At the HSE06 level, a (11-20) slab of Ba2PtCu (space group R3m, No. 160) (6.7 Å film) shows an E_vac − E_F of 2.49 eV.